First-principles data

hexagonal Cu5In (space group P-62m) by r²SCAN => mean density of states in a window of roughly ±0.4 eV centred on EF 0.270 states/eV per atom
CaFe4Sb12 skutterudite, Ge_{Sb}, substitution level 1/24 by r²SCAN (remark: doubtful) => mean density of states in a window of roughly ±0.4 eV centred on EF 0.453 states/eV per atom